formula	symmetry	system	method	calculated minimum direct band gap [eV]	strain energy per atom [meV/atom]	average of the two in-plane principal stresses (tension taken as positive) [GPa]
Li6YLuAs4	C2/m	+3% equibiaxial strain in (100)	DFT-HSE06	0.665	13.80	4.085